Compound, Space group, Case, Method, Remark, Result
trigonal Mg2 Pb1 S3, P-3m1, "(11-20) surface plane, 9.5 Å thin film", HISS, -, theoretical direct band gap 1.744 eV
Au1 In2 Ni1, -, "thin film exposing the (11-20) face, roughly 8 Å in thickness, outermost In sites occupied by Sn", HSE06, -, work function φ 4.44 eV
LaCuO3, Pbcm, -, PBEsol, -, softest optical mode frequency at q = 0 (negative if unstable) 65.69 cm⁻¹
Au2Ag12In5, -, "(100) film, about 13 Å thick (on the ordered crystal's own axes)", HSE06, -, theoretical VBM–CBM gap 0.00 eV
Au3Zn, P-6m2, "(11-20) surface, 7.3 Å film", LDA, -, DOS within ~0.2 eV of EF 0.297 states/eV per atom
cubic F6 Na1 Rb2 Ru1, Fm-3m, -, r²SCAN+D3(BJ), -, theoretical VBM–CBM gap 0.00 eV
triclinic Cd2 O7 P2, P-1, "neutral Li interstitial, 44-atom supercell, referenced to the pure elements", HSE06, doubtful: it includes the strain energy of another functional's geometry, defect formation enthalpy ΔHf 0.09 eV
C11b MoGe2, -, "Ge-site Re, site fraction 1/18", LDA, -, DOS within ~0.4 eV of EF 0.408 states/eV per atom